Computed values

crystal	space group	case	functional	e²Qq/h (¹⁴N) [MHz]	atomic spin population (Voronoi partitioning) [electrons]
wurtzite GaN	P63mc	vacancy of Ga next to a vacancy of N, charge +1, spin 1/2, about C1 symmetry, nucleus: N with 4 Ga at 1.94 to 1.96 Å, 2.98 Å from the atom with the most spin	r²SCAN on HSE06 geometries	0.06	0.037
β-Si3N4	P63/m	interstitial C, charge +3, spin 1/2, about Cs symmetry, nucleus: N with 3 Si at 1.72 to 1.75 Å, 2.61 Å from the atom with the most spin	r²SCAN on HSE06 geometries	-2.14	0.021
wurtzite AlN	-	nitrogen antisite on the aluminum site (N(Al)), charge +3, spin 1/2, about Cs symmetry, nucleus: N with 4 Al at 1.86 to 1.91 Å, 2.9 Å from the atom with the most spin, mean of 2 alike	r²SCAN on HSE06 geometries	-0.09	0.044
sinoite (Si2N2O)	-	oxygen vacancy (V(O)), charge -1, spin 1/2, about C1 symmetry, nucleus: N with 3 Si at 1.71 to 1.83 Å, 3.52 Å from the atom with the most spin	r²SCAN on HSE06 geometries	-2.16	0.044